DFT results

Si3Ge (P-4m2) with Al on 4.17% of the Si sites (1.5×10²¹ cm⁻³) (ordered alloy, periodic array of neutral dopants, site beside 2 Si and 2 Ge, at the undoped r2SCAN lattice, site symmetry mm2, no spin-orbit coupling) was studied in LAK on r2SCAN geometries (remark: not checked against measurements; another form is close in energy, and other methods may prefer it), where its E_VBM − E_F of the pure host at equal hole concentration with a homogeneous compensating background charge equals 0.420 eV. the F-43m phase of InAs with Cd-for-In substitution at 6.25% of the In positions (doping level 1.1×10²¹ cm⁻³) (ordered doping with neutral centers, lattice parameters constrained to undoped r2SCAN+rVV10 values, excluding spin-orbit coupling) was studied in HSE06 on r2SCAN geometries (remark: not checked against measurements), where its E_F depth below E_V (undoped host in the RBA, same hole density p) equals 0.295 eV and its N(E_F) of the undoped host with rigid bands at the same hole concentration equals 6e+21 per eV per cm³. hexagonal MoS2 (2H, P63/mmc) with 12.5% V occupancy of the Mo site (2.3×10²¹ V atoms/cm³) (layered bulk crystal, periodic neutral dopants, pristine r2SCAN+rVV10 cell, no SOC) was studied in r2SCAN on r2SCAN+rVV10 geometries (remark: not checked against measurements), where its E_F depth below E_V (undoped host in the RBA, same hole density p) equals 0.709 eV and its N(E_F) of the undoped host with rigid bands at the same hole concentration equals 8.5e+21 per eV per cm³. Within LAK on r2SCAN geometries, indium-doped SiGe (F-43m) with a dopant concentration of 2.2×10²⁰ atoms/cm³ (0.926% of the germanium replaced) (periodically doped ordered alloy, neutral impurities, r2SCAN cell parameters from before doping, excluding SOC) (remark: not checked against measurements) is found to have an energy difference between the valence band edge and the Fermi level (E_v − E_F) of 0.120 eV and a conduction band minimum relative to the Fermi level of 1.179 eV.